First-principles data

Q: What does PBE0-D3(BJ)/SMD//B3LYP-D4 give for the aqueous cleavage of the Sn-O bond of Sn(OH)3-OSn(OH)3 (a cluster model of SnO2) by F⁻ (2 further explicit waters, etchant at 1 mol/L, a path on which the metal first binds the new group) (remark: this method missed its lab check; the change with temperature is unreliable; the metal has fewer neighbors than in many solids, so may react far more easily than its film; the metal may hold too few waters; ωB97M-V's barriers on metals are below measured ones; forms with a further bridge, which can be much lower, were left out)?
A: The log10 of the Eyring rate per bond in s⁻¹ (80 °C, 1 mol/L of etchant) is 6.7.

Q: What does r²SCAN give for an In atom (neighbours O at 2.10, 2.11, 2.11, 2.14 and 2.28 Å; nearest metal Zn at 3.11 Å; 4.27 Å from the defect) at interstitial H (charge 0; as H on metal; nearest metals Zn at 1.7 Å, In at 2.0 Å, Zn at 3.1 Å, In at 3.2 Å and Ga at 3.3 Å) in a-In–Ga–Zn–O with cation ratio In:Ga:Zn = 2:1:2 (remark: a learned potential made the glass; the structure isn't a minimum in HSE06; this form is never the stable one in HSE06)?
A: The net s spin on the atom (in its PAW sphere) is -0.003 electrons, the net p spin on the atom (in its PAW sphere) is -0.002 electrons and the net d spin on the atom (in its PAW sphere) is 0.002 electrons.

Q: What does r²SCAN give for a regular C-C bond with added 2 F near the interface of SiO2 on the polar faces of 4H-SiC (model 4) (4H-SiC(0001) Si-face/SiO<sub>2</sub>, interface no. 1, 1.1 Å on the semiconductor side) (remark: one site in one model; the defect moves or rebonds away from this site; not checked against measurements)?
A: The binding energy (positive if bound) relative to 2 separate atoms of interstitial F 7.2 Å into the 4H-SiC (Fermi level at the VBM of 4H-SiC) is 5.29 eV and the binding energy (positive if bound) relative to 2 separate atoms of interstitial F 7.2 Å into the 4H-SiC (Fermi level at mid-gap of 4H-SiC) is 5.23 eV.

Q: What does RPBE//rev-vdW-DF2 give for CH<sub>3</sub>CH<sub>2</sub>CH* dissociation to CH<sub>3</sub>CH<sub>2</sub>C* + H* at the (111) surface of platinum (remark: not checked against measurements)?
A: The reaction energy (each species adsorbed separately) is -0.75 eV.

Task: estimate the r2SCAN on HSE06 geometries result for interstitial O next to interstitial O in α-quartz SiO2 in P3221 (charge -1, spin 1/2, about C1 symmetry, nucleus: Si with 4 O at 1.61 to 1.62 Å, 2.92 Å from the atom with the most spin).
Answer: net spin on the atom (in its Voronoi cell) 0.000 electrons

Q: What does HSE06 on r2SCAN+rVV10 geometries give for tetragonal ZrO<sub>2</sub>:Ge (P42/nmc, Ge at 6.25% of cations) (on a (001) polar-phase template at -2% epitaxial strain, in its own energetically favored orientation, one Zr<sub>30</sub>Ge<sub>2</sub>O<sub>64</sub> quasirandom configuration) (remark: not checked against measurements)?
A: The computed band gap (counting any defect levels) is 5.84 eV.

Q: What does r2SCAN-D4//ωB97X-D3(BJ) give for the gas-phase dissociation TeEtCl → TeEt + Cl (remark: not checked against measurements)?
A: The bond dissociation energy at 0 K is 2.68 eV.

Task: estimate the r2SCAN+rVV10 in VASP result for atomic H adsorbed on Si0.5Ge0.5(100), with OH on each dimer's Si and H on its Ge, on alternate sides of the row (0.82/nm² coverage) (remark: not checked against measurements; one random arrangement of the alloy; a bond of the surface opens).
Answer: adsorption energy (negative if bound) -1.53 eV and adsorption energy (against half a free H2 molecule) 0.80 eV